We ran r2SCAN+U on Fe4OF6 (C2/c) and found that its elastic constant (C44) is 39.9 GPa, its elastic constant (C55) is 35.3 GPa, its elastic constant (C66) is 35.6 GPa, its elastic constant (C15) is -15.3 GPa, its elastic constant (C25) is 6.4 GPa and its elastic constant (C35) is -11.2 GPa.

We ran DFT-r2SCAN on La4RhSi3 (Pmm2, #25) and found that its elastic constant (C11) is 97.5 GPa, its elastic constant (C12) is 51.0 GPa, its elastic constant (C13) is 60.0 GPa, its elastic constant (C22) is 108 GPa, its elastic constant (C23) is 52.3 GPa and its elastic constant (C33) is 64.5 GPa.

We ran DFT-r2SCAN on SrCuZnF6 (C2, #5) and found that its elastic constant (C44) is 31.0 GPa, its elastic constant (C55) is 32.1 GPa, its elastic constant (C66) is 24.1 GPa, its elastic constant (C15) is -19.6 GPa, its elastic constant (C25) is 3.7 GPa and its elastic constant (C35) is -4.4 GPa.

When PdTi2S4 (Fd-3m, #227) is calculated with DFT-r2SCAN, the elastic constant (C11) is 134 GPa, the elastic constant (C12) is 93.1 GPa and the elastic constant (C44) is 38.1 GPa.

When ZnPtO3 (R-3, #148) is calculated with DFT-r2SCAN, the elastic constant (C15) is -28.6 GPa.

When ε-FeSi-type NiSi is calculated with DFT-r2SCAN, the elastic constant (C11) is 235 GPa, the elastic constant (C12) is 187 GPa and the elastic constant (C44) is 70.4 GPa.

We ran DFT-r2SCAN on LaTi4S8 (R-3m, #166) and found that its elastic constant (C11) is 136 GPa, its elastic constant (C12) is 28.3 GPa, its elastic constant (C13) is 31.1 GPa, its elastic constant (C33) is 88.6 GPa, its elastic constant (C44) is 29.9 GPa and its elastic constant (C14) is -12.8 GPa.

When La2P4O13 (C2/c) is calculated with DFT-r2SCAN, the elastic constant (C46) is -5.6 GPa.

When HfZrMoPd (P4mm) is calculated with DFT-r2SCAN, the elastic constant (C11) is 251 GPa, the elastic constant (C12) is 125 GPa, the elastic constant (C13) is 105 GPa, the elastic constant (C33) is 243 GPa, the elastic constant (C44) is 44.2 GPa and the elastic constant (C66) is 46.1 GPa.

When IrPt3Ge4 (Pm, #6) is calculated with DFT-r2SCAN, the elastic constant (C46) is -2.4 GPa.

We ran DFT-r2SCAN on double perovskite LiPr2OsO6 and found that its elastic constant (C44) is 84.1 GPa, its elastic constant (C55) is 69.1 GPa, its elastic constant (C66) is 60.2 GPa, its elastic constant (C15) is 5.3 GPa, its elastic constant (C25) is -4.4 GPa and its elastic constant (C35) is -2.4 GPa.

When Ba3ZnO4 (R-3c, #167) is calculated with DFT-r2SCAN, the elastic constant (C11) is 138 GPa, the elastic constant (C12) is 59.5 GPa, the elastic constant (C13) is 51.8 GPa, the elastic constant (C33) is 104 GPa, the elastic constant (C44) is 33.0 GPa and the elastic constant (C14) is 10.6 GPa.